Simulation summary

Q: What does DFT-r2SCAN give for lithium trihydrogen selenite (Li(H<sub>2</sub>SeO<sub>3</sub>)(HSeO<sub>3</sub>)) (Pc, no. 7)?
A: The m<sub>e</sub>* (4° from [10−1]) is 1.9 m0, the electron mass in a direction 20° away from the perpendicular to the b–c plane is 3.4 m0 and the electron effective mass along [010] is 3.6 m0.

Q: What does DFT-r2SCAN give for RuLaCa₂O₆ (P1̄)?
A: The m<sub>e</sub>* (10° from [11−1]) is 1.1 m0 and the m<sub>e</sub>* (10° from [111]) is 1.5 m0.

Task: estimate the r2SCAN+U result for Mg<sub>2</sub>NbMoO<sub>6</sub> (R3, no. 146).
Answer: effective mass of electrons in the (001) plane 8.5 m0 and electron mass parallel to the c-axis 4.2 m0

Q: What does r2SCAN+U give for NiF3 (C2)?
A: The m<sub>e</sub>* (8° from [10−1]) is 1.5 m0, the m<sub>e</sub>* (3° from [101]) is 3.6 m0 and the electron effective mass along [010] is 4.4 m0.

Task: estimate the DFT-r2SCAN result for Tl<sub>4</sub>Mo<sub>5</sub>O<sub>17</sub> (P-1, no. 2).
Answer: m<sub>e</sub>* (11° from [01−1]) 7.7 m0 and electron mass in a direction 12° away from the perpendicular to the b–c plane 16 m0

Task: estimate the DFT-r2SCAN result for Cu<sub>2</sub>Mg<sub>7</sub>O<sub>9</sub> (P-1, no. 2).
Answer: electron effective mass in a direction tilted 33 degrees from the c axis 4.3 m0, m<sub>e</sub>* at 23° from the (010) plane normal 6.3 m0 and electron mass in a direction 29° away from the perpendicular to the b–c plane 37 m0

Q: What does r2SCAN+rVV10 give for NaBeScTe<sub>3</sub> (Cmcm, no. 63)?
A: The m<sub>e</sub>*[100] is 0.28 m0, the electron effective mass along [010] is 1.2 m0 and the electron mass parallel to the c-axis is 1.5 m0.

Task: estimate the r2SCAN+U result for CoTiNbO<sub>6</sub> (P4<sub>2</sub>nm, no. 102).
Answer: effective mass of electrons in the (001) plane 1.2 m0 and electron mass parallel to the c-axis 0.90 m0

Q: What does r2SCAN+U give for In<sub>2</sub>USnBr<sub>8</sub> (P-1, no. 2)?
A: The effective electron mass along a direction 9° from [010] is 27 m0.

Q: What does DFT-r2SCAN give for Lu<sub>2</sub>ZrO<sub>5</sub> (Cmcm, no. 63)?
A: The electron effective mass along [010] is 0.47 m0, the electron mass parallel to the c-axis is 0.52 m0 and the m<sub>e</sub>*[100] is 0.54 m0.

Q: What does r2SCAN+U give for Fr<sub>2</sub>CrF<sub>5</sub> (P4/mmm, no. 123)?
A: The effective mass of electrons in the (001) plane is 46 m0 and the electron mass parallel to the c-axis is 0.59 m0.

Task: estimate the r2SCAN+rVV10 result for VN<sub>3</sub>S<sub>2</sub>Br<sub>2</sub> (P-1, no. 2).
Answer: m<sub>e</sub>* (10° from [101]) 4.6 m0, m<sub>e</sub>* (15° from [1−10]) 14 m0 and m<sub>e</sub>* (9° from [11−1]) 22 m0

Task: estimate the r2SCAN+rVV10 result for Tl<sub>2</sub>GaBr<sub>3</sub> (Immm, no. 71).
Answer: m<sub>e</sub>*[100] 0.31 m0, electron effective mass along [010] 0.34 m0 and electron mass parallel to the c-axis 0.34 m0

Q: What does r2SCAN+U give for LaMo<sub>2</sub>F<sub>11</sub> (Ibam, no. 72)?
A: The electron effective mass along [010] is 1.8 m0, the m<sub>e</sub>*[100] is 2.9 m0 and the electron mass parallel to the c-axis is 35 m0.

Task: estimate the r2SCAN+rVV10 result for Na<sub>2</sub>MgSn<sub>2</sub>Se<sub>6</sub> (C2/m, no. 12).
Answer: m<sub>e</sub>*[100] 0.42 m0, electron effective mass along [010] 0.74 m0 and effective mass of electrons along the ab-plane normal 0.91 m0

Q: What does DFT-r2SCAN give for PbMnPuO<sub>6</sub> (P-31c, no. 163)?
A: The effective mass of electrons in the (001) plane is 20 m0 and the electron mass parallel to the c-axis is 15 m0.